Computed values

- a-Ge₄₈As₅Te₄₇: r²SCAN (remark: a learned potential made the glass) εs 32.4
- amorphous 78.8TiO₂–21.2Nb₂O₅ (mol%): r²SCAN (remark: a learned potential made the glass) εs 29.7
- a-Ge₃₄Si₃₀Te₃₆: r²SCAN (remark: a learned potential made the glass) εs 19.6
- amorphous Al74Sc19Zr7 oxynitride with 38% N: r²SCAN (remark: a learned potential made the glass) εs 12.9